{"formula": "one Mg atom on free-standing monolayer 1H-WSe2 with one W vacancy", "xc": "rev-vdW-DF2 on r²SCAN+rVV10 geometries", "remark": "the same calculation in r2SCAN+rVV10 missed its lab check", "binding energy (at its deepest site, against the free atom, positive if bound) [eV]": 4.09, "energy relative to an adatom on the pristine sheet (at its deepest site) [eV]": -3.84}
{"formula": "one indium atom on a suspended hexagonal BN single layer with one boron monovacancy", "xc": "rev-vdW-DF2 on r²SCAN+rVV10 geometries", "remark": "the same calculation in r2SCAN+rVV10 missed its lab check", "binding energy (at its deepest site, against the free atom, positive if bound) [eV]": 5.81, "energy relative to the free atom (at the transition state for passing through) [eV]": -4.46, "energy relative to an adatom on the pristine sheet (at its deepest site) [eV]": -5.52, "energy relative to an adatom on the pristine sheet (at the transition state for passing through) [eV]": -4.17}